Crystal; Symmetry; Functional; Formation energy [eV per atom]
CoMnSe2 (cobalt manganese selenide); P-4m2; r2SCAN; -0.61